Simulation summary

amorphous InGaZnO4 (cooled at 3 K/ps), O atom (bonded to 2 In and 2 Ga; 3.96 Å from the defect) at an O vacancy holding two H (charge +2; as one H on metal and a hydroxyl; the missing O was bonded to 2 In and 2 Zn; nearest metals In at 2.1 Å, In at 2.1 Å, Zn at 2.2 Å, Zn at 2.5 Å and Ga at 3.4 Å) by r²SCAN (remark: not checked against measurements; a learned potential made the glass; without the cell's charged background, about 0.2 eV higher per unit of positive charge; with the core hole its sign may differ) => initial-state O 1s core-level binding energy shift relative to the O average in the defect-free film 0.56 eV, initial-state contribution to the O 1s binding energy shift, referenced to the same atom with no defect present -0.17 eV
amorphous In-Ga-Zn oxide (In:Ga:Zn = 1:3:6), O atom (bonded to 2 Ga and 2 Zn; 3.38 Å from the defect) at an O vacancy (charge +2; the missing O was bonded to 2 Ga and 1 Zn; nearest metals Ga at 1.6 Å, Ga at 2.0 Å, Zn at 2.4 Å, Ga at 3.3 Å and Zn at 3.3 Å) by r²SCAN (remark: not checked against measurements; a learned potential made the glass; includes a lasting rearrangement of the glass; without the cell's charged background, about 0.2 eV higher per unit of positive charge; with the core hole its sign may differ) => initial-state O 1s core-level binding energy shift relative to the O average in the defect-free film 1.24 eV, initial-state contribution to the O 1s binding energy shift, referenced to the same atom with no defect present 0.09 eV
amorphous In-Ga oxide (In:Ga = 3:1), O atom (bonded to 4 In; 3.50 Å from the defect) at an O vacancy holding two H (charge +2; as one H on metal and a hydroxyl; the missing O was bonded to 2 In and 2 Ga; nearest metals Ga at 1.8 Å, In at 2.4 Å, Ga at 2.4 Å, In at 2.4 Å and Ga at 3.4 Å) by r²SCAN (remark: not checked against measurements; a learned potential made the glass; without the cell's charged background, about 0.2 eV higher per unit of positive charge; with the core hole its sign may differ) => initial-state O 1s core-level binding energy shift relative to the O average in the defect-free film 0.26 eV, initial-state contribution to the O 1s binding energy shift, referenced to the same atom with no defect present 0.12 eV
amorphous indium gallium zinc oxide with an atomic ratio of In:Ga:Zn = 1:2:1, O atom (bonded to 1 Ga and 2 Zn; 2.92 Å from the defect) at interstitial H (charge +1; as a hydroxyl; nearest metals Ga at 2.4 Å, Ga at 2.8 Å, Ga at 2.8 Å, Zn at 2.8 Å and Ga at 2.9 Å) by r²SCAN (remark: not checked against measurements; a learned potential made the glass; includes a lasting rearrangement of the glass; without the cell's charged background, about 0.2 eV higher per unit of positive charge; with the core hole its sign may differ) => initial-state O 1s core-level binding energy shift relative to the O average in the defect-free film -0.44 eV, initial-state contribution to the O 1s binding energy shift, referenced to the same atom with no defect present -0.02 eV
amorphous oxide of In and Zn in the atomic ratio 2:1, O atom (bonded to 3 In; 3.09 Å from the defect) at an O vacancy holding one H (charge -1; as H on metal; the missing O was bonded to 3 In; nearest metals In at 1.8 Å, In at 2.0 Å, In at 3.0 Å, In at 3.5 Å and Zn at 3.5 Å) by r²SCAN (remark: not checked against measurements; a learned potential made the glass; it may ionize in a larger cell; metals trap two of the electrons, and in HSE06 such forms are almost never as stable as charge +1; includes a lasting rearrangement of the glass; without the cell's charged background, about 0.2 eV higher per unit of positive charge; with the core hole its sign may differ) => initial-state O 1s core-level binding energy shift relative to the O average in the defect-free film -0.12 eV, initial-state contribution to the O 1s binding energy shift, referenced to the same atom with no defect present -0.23 eV
amorphous indium gallium zinc oxide with an atomic ratio of In:Ga:Zn = 2:3:1, O atom (bonded to 2 Ga and 1 Zn; 2.46 Å from the defect) at interstitial H (charge -1; as H on metal; nearest metals Zn at 1.6 Å, Ga at 1.7 Å, Ga at 3.2 Å, Ga at 3.5 Å and Zn at 3.6 Å) by r²SCAN (remark: not checked against measurements; a learned potential made the glass; usually not the lowest form at this charge; without the cell's charged background, about 0.2 eV higher per unit of positive charge; with the core hole its sign may differ) => initial-state O 1s core-level binding energy shift relative to the O average in the defect-free film -0.75 eV, initial-state contribution to the O 1s binding energy shift, referenced to the same atom with no defect present -0.46 eV
amorphous oxide of In and Ga in the atomic ratio 1:2, O atom (bonded to 1 In and 2 Ga; 1.68 Å from the defect) at interstitial H (charge +1; as a hydroxyl; nearest metals Ga at 2.5 Å, Ga at 2.6 Å, Ga at 2.8 Å, Ga at 2.9 Å and In at 3.1 Å) by r²SCAN (remark: not checked against measurements; a learned potential made the glass; includes a lasting rearrangement of the glass; without the cell's charged background, about 0.2 eV higher per unit of positive charge; with the core hole its sign may differ) => initial-state O 1s core-level binding energy shift relative to the O average in the defect-free film 0.21 eV, initial-state contribution to the O 1s binding energy shift, referenced to the same atom with no defect present 0.50 eV
amorphous oxide of Ga and Zn in the atomic ratio 1:2, O atom (bonded to 1 Ga and 2 Zn; 3.22 Å from the defect) at an O vacancy holding one H (charge +1; as H on metal; the missing O was bonded to 1 Ga and 3 Zn; nearest metals Zn at 1.8 Å, Zn at 1.9 Å, Zn at 2.8 Å, Ga at 3.0 Å and Zn at 3.2 Å) by r²SCAN (remark: not checked against measurements; a learned potential made the glass; includes a lasting rearrangement of the glass; without the cell's charged background, about 0.2 eV higher per unit of positive charge; with the core hole its sign may differ) => initial-state O 1s core-level binding energy shift relative to the O average in the defect-free film -0.23 eV, initial-state contribution to the O 1s binding energy shift, referenced to the same atom with no defect present 0.06 eV